Calculated properties

* AgKTe (P4/nmm): PBEsol volume 29 Å³/atom
* C$_5$Ge$_8$SiSn$_6$ (Pm): RPBE (remark: doubtful: it includes the strain energy of another functional's geometry) energy of mixing from Sn3Ge4Si3 and Sn3Ge4C3 in the R3m structure 48.41 meV/atom
* monoclinic HfO2 (P21/c), (001) surface, 7.9 Å film: PBE electron affinity 2.8 eV [measured: HfO2 (phase not stated): electron affinity = 2.5 eV]
* (010)-oriented As$_4$Ga$_3$In surface (Cm), 4.1-Å-thick slab: PBE ionization potential 5.4 eV
* CGe$_3$Si$_{12}$ (Pm): PBE (remark: doubtful: it includes the strain energy of another functional's geometry) energy of mixing from GeSi3 and CSi3 in the R3m structure 46.39 meV/atom
* TiSe2O6 (P21/c), Sb substituting for Ti, 1 in 4: PBEsol net spin moment of the cell 1 μB, largest spin moment on one atom 0.207 μB
* (010)-oriented marcasite-type FeSe$_2$ surface (Pnnm), 17.4-Å-thick slab: r2SCAN+rVV10 (remark: doubtful) ionization potential 5.1 eV
* (100)-oriented NbO$_4$V surface (Imm2), 8.0-Å-thick slab: PBE mean distance to the nearest neighbour 1.854 Å, distance between the film's outermost nuclei 6.371 Å, shortest distance between two atoms 1.803 Å
* (111)-oriented Cu3Au-type MnPt$_3$ surface, 6.8-Å-thick slab: r2SCAN density of states within about 0.2 eV of the Fermi level 0.822 states/eV per atom, spin polarisation near the Fermi level -15.75 %, largest spin moment on one atom 4.289 μB
* PtSb, (10$\bar{1}$0) surface slab, ≈11 Å thick, Sb → Pb substitution at the outermost Sb sites: PBE work function 3.9 eV
* GeSi$_2$Sn (Fmm2): PBE bulk modulus 57 GPa
* C$_2$HfSi (P6$_3$mc): PBEsol lattice constant a 3.345 Å, lattice constant c 10.72 Å
* (100)-oriented D0a Ni$_3$Ta surface, 10.6-Å-thick slab: PBE work function 4.8 eV
* (001)-oriented CsI surface (Fm$\bar{3}$m), 11.7-Å-thick slab: LDA (VWN) (remark: doubtful: it includes the strain energy of another functional's geometry) surface energy 0.1 J/m2
* NaLiAl2Se4 (C2221), (110) surface, 13.2 Å film: PBEsol+D3 (remark: doubtful: it includes the strain energy of another functional's geometry) surface energy 0.5 J/m2
* HfSi$_4$Ti (Pm): PBEsol volume 15 Å³/atom